Computed values

r2SCAN+rVV10 predicts that perovskite-type BaZrO3 with 2 Er on the Zr sublattice and 1 vacancy on the O sublattice per 8 formula units (lowest-energy configuration found, zero stress, space group Pmm2) (remark: not checked against measurements) has an average length of the bonds to barium of 2.942 Å, a shortest nearest-neighbour bond length at Ba sites of 2.763 Å, an effective coordination number of Ba of 10.8, a maximum displacement of barium atoms from their ideal sites of 0.11 Å, an average length of the bonds to zirconium of 2.104 Å and a shortest nearest-neighbour bond length at Zr sites of 2.074 Å.